Simulation summary

Calculations on a 2D form of arsenic(III) sulfide (As2S3) in P2_1/c, no. 14 (1L) with HSE06@PBE yield an electron affinity of 3.47 eV.

Calculations on a (11-20) slab of mercury indium aluminum oxide (HgInAlO4) in R3m, no. 160 (t_film = 5.0 Å) with PBEsol+D3(BJ) yield an electron affinity of 4.97 eV.

With PBE0@PBE, we obtain for a 2D form of indium gallium sulfide (InGaS2) in R3m, no. 160 (4 layers thick) (remark: doubtful) an electron affinity of 4.65 eV.

With PBE+U+D3, we obtain for a (100) slab of lanthanum copper oxyselenide (LaCuOSe) in P4/nmm, no. 129 (t_film = 8.0 Å) an electron affinity of 1.97 eV.

Calculations on a (100) slab of lanthanum scandium aluminum oxide (LaScAl2O6) in Imm2, no. 44 (t_film = 5.3 Å) with r2SCAN meta-GGA (remark: doubtful: the cells may differ in a second way, such as a distortion that only some of them made, so their differences needn't come from the stated change) yield an electron affinity of 1.44 eV.

With GGA-PBE, we obtain for a (11-20) slab of tin germanide (SnGe3) in R3m, no. 160 (4.2 Å slab, dangling bonds saturated with H) an electron affinity of 3.41 eV.

Calculations on Pb3SSeTe(11-20) in P3m1, no. 156 (t_film = 6.4 Å) with HSE06@PBE yield an electron affinity of 3.88 eV.

Calculations on the (010) surface of HfZrSe4 in P21/m (5.9 Å film) with GGA-PBEsol yield an electron affinity of 4.29 eV.

Calculations on a (110) film of InAs (about 9 Å thick, with P for the outermost As) with HSE03 yield an electron affinity of 3.95 eV.

In the lab, ZnS (cubic, F-43m) shows an electron affinity of 3.9 eV (298 K). With GGA-PBEsol, we obtain for 2H-zinc sulphide(10-10) (t_film = 6.6 Å) an electron affinity of 3.60 eV.

With HSE06@PBE, we obtain for zincblende aluminum phosphide(110) (t_film = 3.9 Å) an electron affinity of 3.45 eV.

Experimentally, HfO2 (phase not stated) has an electron affinity of 2.5 eV. With GGA-PBEsol, we obtain for a (001) slab of hafnia (HfO2) in Pbca, no. 61 (t_film = 10.1 Å) an electron affinity of 3.94 eV.

Calculations on chalcopyrite zinc tin arsenide(110) in I-42d, no. 122 (t_film = 10.3 Å) with HSE06 hybrid DFT yield an electron affinity of 4.33 eV.

Calculations on a (100) slab of tantalum niobium oxide (TaNbO5) in Pmn2_1, no. 31 (t_film = 9.6 Å) with GGA-PBEsol yield an electron affinity of 4.07 eV.

In the lab, SnO (P4/nmm) shows an electron affinity of 3.8 eV (printed film about 4 nm thick, UPS). With r2SCAN+D3(BJ), we obtain for a 2D form of romarchite (tin monoxide) (4 layers thick) an electron affinity of 3.92 eV.

Calculations on a (11-20) slab of gallium aluminum arsenide (GaAlAs2) in P3m1, no. 156 (t_film = 12.0 Å) with DFT-LDA yield an electron affinity of 4.11 eV.

Experiment gives PbSe (Fm-3m) an electron affinity of 4.2 eV. With GGA-PBEsol, we obtain for a (001) slab of clausthalite (lead selenide) (t_film = 18.5 Å) an electron affinity of 3.79 eV.

With HSE06@PBE, we obtain for a 2D form of Ge2CO2 in I-4m2, no. 119 (1L) an electron affinity of 5.43 eV.

With GGA-PBE, we obtain for a film with its surfaces parallel to the (100) planes of aluminum oxide (Al2O3) (thickness: approx. 12 Å) an electron affinity of 2.54 eV.

With GGA-PBEsol, we obtain for a (11-20) slab of scandium zinc aluminum oxide (ScZnAlO4) in R3m, no. 160 (t_film = 8.1 Å) an electron affinity of 2.47 eV.

Experiment gives Si3N4 (amorphous) an electron affinity of 2 eV. Calculations on the (0001) surface of β-Si3N4 in P63/m (5.8 Å film) with HSE06 hybrid DFT yield an electron affinity of 3.35 eV.

Measurements on Bi2Te3 (R-3m) find an electron affinity of 5.2 eV. Calculations on a sheet of rhombohedral Bi2Te3 in R-3m (2 layers) with r2SCAN meta-GGA yield an electron affinity of 4.38 eV.

With r2SCAN meta-GGA, we obtain for the (001) surface of Na4IrO4 in I4/m (9.5 Å film) (remark: doubtful) an electron affinity of 3.16 eV.

With DFT-LDA, we obtain for 4H-silicon carbide(10-10) (8.0 Å slab, dangling bonds saturated with H) an electron affinity of 2.49 eV.